Calculated properties

ScMnRh2 in Fm-3m, Au substitutional on Rh, 1 in 16; DFT-LDA (remark: doubtful); total magnetic moment per cell 35.86 μ_B
MgZn2Se2Te in Imm2, Bi substitutional on Mg, 1 in 5; r2SCAN meta-GGA; total magnetic moment per cell 1 μ_B; largest local magnetic moment (spin contribution) 0.316 μ_B